* Cr4IrRhSi2 [P-4m2]: PET-OMat-S (machine-learned potential) mean atomic volume 12.7 Å³ per atom
* MgCdZnHgTe4 [Pmm2], -2% uniaxial strain along [010]: GGA-PBEsol mean atomic volume 32.1 Å³ per atom
* Co$_7$Cu [Fm$\bar{3}$m]: GGA-PBEsol mean atomic volume 10.5 Å³ per atom
* Sc$_5$Co$_4$Pd [P4/mmm], -1% biaxial strain in the (001) plane: r²SCAN mean atomic volume 15.3 Å³ per atom